DFT results

formula	space group	system	method	result
barium calcium hafnium oxide BaCaHf$_{2}$O$_{6}$	P4/mmm	-	HSE06	theoretical E$_{gap}$ 5.21 eV
CdGa$_{4}$Sb$_{4}$S	R3m	under uniaxial strain of +2.4% in the [11-20] direction, other dimensions fixed	WC	elastic strain energy 4.541 meV/atom; uniaxial stress σ (positive in tension) 2.104 GPa
stannite-type Cu$_{2}$ZnGeTe$_{4}$	-	-	PBEsol	average volume per atom 26.6 Å3/atom
magnesium cadmium zinc sulfide Mg$_{2}$CdZnS$_{4}$	Cm	under 3 GPa pressure	r2SCAN	cell length a 6.829 Å; b 11.80 Å; lattice parameter c 13.01 Å; density 3.423 g/cm^3; ⟨d$_{NN}$⟩ 2.368 Å; minimum first-shell distance around Mg 2.392 Å